According to ωB97X-D3(BJ), an intermediate species in the vapor-phase ligand exchange of Rh(CH2CHCH2)3 with Zn(C2H5)2 producing Rh(CH2CHCH2)2(C2H5) and Zn(CH2CHCH2)(C2H5) (singlet, not on the pathway, new bonds present alongside those to be cleaved) has a Zn–C distance (bond formed in the reaction) of 2.25 Å and a zinc-carbon bond order from Mayer analysis for the bond that the reaction forms of 0.46.